Simulation summary

a collision-limit estimate on r2SCAN-D4//PBE0-D3(BJ) gives the gas-phase reaction Nb(NtBu)(NEt2)3 → Nb(NtBu)(NEt2)2 + NEt2 (remark: not checked against measurements) a log10 of an upper bound on the high-pressure rate constant in s⁻¹ at 200 °C of -14.6, a log10 of an upper bound on the high-pressure rate constant in s⁻¹ at 300 °C of -8.4 and a log10 of an upper bound on the high-pressure rate constant in s⁻¹ at 400 °C of -4.1.
DD-PBE0 gives Cl-doped amorphous In-Zn-O (one Cl_O, In:Zn = 1:2) (remark: a learned potential made the glass; not checked against measurements; some of its traps are shallow in r2SCAN, and may ionise in a larger cell) a σ[ε(+1/-1)], site-to-site of 0.49 eV.
r²SCAN predicts that an O atom (bonded to 4 Zn; 3.65 Å from the defect) at an O vacancy holding one H (charge +1; as H on metal; the missing O was bonded to 2 Ga and 1 Zn; nearest metals Zn at 1.9 Å, Ga at 1.9 Å, Ga at 1.9 Å, Ga at 3.2 Å and Ga at 3.4 Å) in amorphous InGaZnO_x (In/Ga/Zn molar ratio 1/1/4) (remark: not checked against measurements; a learned potential made the glass; without the cell's charged background, about 0.2 eV higher per unit of positive charge; with the core hole its sign may differ) has an initial-state ΔBE(O 1s) vs. the O mean in the defect-free film of 0.14 eV and a change in the atom's initial-state O 1s binding energy on introducing the defect of 0.01 eV.
ωB97X-D3(BJ) predicts that gaseous FeCl2(CO)⁻ (quartet, anion of: carbonyldichloroiron) has a central atom–ligand distance d(Fe–Cl) of 2.285 Å, a Fe–C distance of 1.809 Å, a C–Fe–Cl valence angle of 118 deg and an angle Cl-Fe-Cl of 124 deg.
HSE gives interstitial F in amorphous In-Ga-Zn oxide (In:Ga:Zn = 3:1:1) (at a site where it rests at charge -1 as a fluoride ion, with F bonded to In at 2.23 Å, In at 2.24 Å, Fermi level at the conduction band minimum, against ½F2) (remark: a learned potential made the glass; not checked against measurements; one site in one model) an E_form, charge state -1 of -2.61 eV.
r2SCAN on r2SCAN+rVV10 geometries gives hexagonal 2H-WSe₂ (P63/mmc) with W sites 4.17% occupied by Nb (6.7×10²⁰ dopants/cm³) (layered crystal in bulk form, ordered neutral dopants, lattice vectors from the r2SCAN+rVV10-relaxed undoped crystal) (remark: not checked against measurements) a spin-orbit correction to the Fermi level's depth below the valence band maximum of the undoped host with rigid bands at the same hole density of -0.056 eV.
r²SCAN gives amorphous Ru₄₆W₂₈N₂₆ with one Ru atom replaced by Rh (averaged over sites) (remark: not checked against measurements; a learned potential made the glass; some hops end in hardly any well; only 2 sites gave a value; sites were chosen for an easy hop of the host's atom) a jump barrier into an adjacent ruthenium vacancy of 0.62 eV and a vacancy-assisted diffusion activation energy measured from the Ru self-diffusion value (difference of migration barriers, less the binding to the vacancy) of -0.38 eV.
scalar-relativistic r2SCAN gives the H–Ar pair (neutral atoms, isolated) (lowest-lying state found, unrestricted orbitals) a S² expectation value at an internuclear distance of 0.25 Å of 0.75, a S² expectation value at an internuclear distance of 0.3 Å of 0.75, a S² expectation value at an internuclear distance of 0.35 Å of 0.75, a S² expectation value at an internuclear distance of 0.4 Å of 0.75, a S² expectation value at an internuclear distance of 0.45 Å of 0.75 and a S² expectation value at an internuclear distance of 0.5 Å of 0.75.
r²SCAN predicts that an O atom (bonded to 1 In and 2 Zn; 3.35 Å from the defect) at an O vacancy (charge 0; the missing O was bonded to 1 In and 3 Zn; nearest metals Zn at 1.7 Å, In at 1.9 Å, Zn at 1.9 Å, Zn at 2.2 Å and Zn at 3.0 Å) in amorphous In-Zn mixed oxide with a molar In-to-Zn ratio of 1:3 (remark: such values missed their lab check; a learned potential made the glass; it may ionize in a larger cell) has a ¹⁷O C_Q of 5.11 MHz and an asymmetry η_Q of the quadrupole coupling tensor of 0.69.
HSE gives a Si interstitial (Siᵢ) in B-Ta₂O₅ (remark: a lower state may be missing; the host's gap is unsure; this method missed its lab check) an E(+4/+3) - E_VBM of 3.98 eV and an E_CBM - E(+4/+3) of 0.78 eV.
optB88-vdW//rev-vdW-DF2 predicts that the reaction MoOCl4* → MoCl4* + O* on Mo(110) precovered with 23.2 B per nm² (1.12 nm² cell) (remark: the same calculation in rev-vdW-DF2 missed its lab check on clean surfaces' barriers; an adsorbed state may be short-lived; an earlier saddle may be higher) has an activation energy from the adsorbed reactant of 0.98 eV.
r²SCAN gives MgO (Fm-3m) (fully relaxed (110)[001] shear deformation) (remark: past the first instability in r2SCAN) a deformation energy (31.5% strain in shear) of 461.9 meV atom⁻¹, a deformation energy (33.8% strain in shear) of 529.5 meV atom⁻¹, a deformation energy (35% strain in shear) of 567.7 meV atom⁻¹, a deformation energy (36.8% strain in shear) of 623.0 meV atom⁻¹ and a deformation energy (38.5% strain in shear) of 676.0 meV atom⁻¹.